Sn2ReMoS8 (P-6m2)
functional: LDA
N(E) within ~0.4 eV of EF: 0.249 states/eV per atom

LaPt3Sb (I4mm), neutral Sb interstitial, 25-atom cell
functional: HSE06
N(E) within ~0.4 eV of EF: 0.355 states/eV per atom

La4GeAs2 (I-42d)
functional: PBEsol
N(E) within ~0.4 eV of EF: 0.783 states/eV per atom

SnGe11 (R3)
functional: HSE06
N(E) within ~0.4 eV of EF: 0.017 states/eV per atom

Co2CaSi2N (I4/mmm), oxygen-for-nitrogen substitution, 1/5 substitution
functional: optPBE-vdW
N(E) within ~0.4 eV of EF: 0.469 states/eV per atom

W3V2CN4 (P3m1)
functional: rev-vdW-DF2
N(E) within ~0.4 eV of EF: 0.390 states/eV per atom

Sn3Ag8 (C2/m), antimony-for-tin substitution (next to 11 Ag and 1 Sn), 1/9 substitution
functional: HSE06
N(E) within ~0.4 eV of EF: 0.261 states/eV per atom

Rh2Cd5 (Pbam), neutral Cd vacancy (site 3 of 3), 28-atom cell
functional: HSE06
N(E) within ~0.4 eV of EF: 0.267 states/eV per atom

Pd2BaP (I41/amd)
functional: PBEsol
N(E) within ~0.4 eV of EF: 0.402 states/eV per atom

ScCu4Al (F-43m)
functional: r2SCAN+SOC
N(E) within ~0.4 eV of EF: 0.251 states/eV per atom

Zn5Ag5Ca2 (Pmmm), yttrium-for-calcium substitution (next to 10 Ag and 8 Zn), 1/4 substitution
functional: PBEsol
N(E) within ~0.4 eV of EF: 0.450 states/eV per atom

CoRh3La8 (R-3m)
functional: PBEsol
N(E) within ~0.4 eV of EF: 0.977 states/eV per atom

Ga2S2Te, arsenic-for-tellurium substitution in a sheet, 1/12 substitution
functional: HSE06
N(E) within ~0.4 eV of EF: 0.163 states/eV per atom

Ga4Zn3AuY2 (C222)
functional: SOGGA11
N(E) within ~0.4 eV of EF: 0.316 states/eV per atom

Al6IrLa (P4/mmm), barium-for-lanthanum substitution, 1/4 substitution
functional: r2SCAN+SOC
N(E) within ~0.4 eV of EF: 0.322 states/eV per atom

Y6PbGeC2 (Fm-3m)
functional: r2SCAN
N(E) within ~0.4 eV of EF: 0.427 states/eV per atom
Voigt–Reuss–Hill shear modulus: 65.70 GPa
Young's modulus (Voigt–Reuss–Hill average): 156.9 GPa
E_mix (ref. Y3GeC and Y3PbC, both Pm-3m): 5.897 meV/atom
Voigt-Reuss-Hill Poisson ratio ν_VRH: 0.194
polycrystalline longitudinal sound velocity: 5.346 km/s